When cubic SnCa6SiO2 (Fm-3m, cubic) is calculated with AM05, the mixing energy relative to Ca3SiO and Ca3SnO in the Imma structure is 6.283 meV atom⁻¹.